Simulation summary

α-quartz SiO2 (P3_221), nearest-neighbor C_{O}–C_{O} pair by HSE06 (remark: the host may rearrange around C_O–C_O(+2)) -> E_bind (> 0 is attractive) for p-type limit, E_F = E_v 1.00 eV
NaDySe2 (R-3m), interstitial Se, in the growth that favours it most by r²SCAN+rVV10 with HSE06 band edges (remark: further charges may be stable) -> formation energy ΔE_f with the Fermi level at the center of the bandgap 1.90 eV
BaP8 (P-1), V_{P}, site 2i at 0.1 0.38 0.67 by r²SCAN with HSE06 band edges (remark: further charges may be stable) -> free-to-bound emission linewidth at room temperature (electron capture in charge state 0) 0.25 eV
Ag2ZnIn2S5 (Cm), F_{S}, site 2a at 0.71 0 0.47 by HSE06 (remark: further charges may be stable) -> ε(+1/−1) − E_v 1.12 eV, E_c − ε(+1/−1) 0.12 eV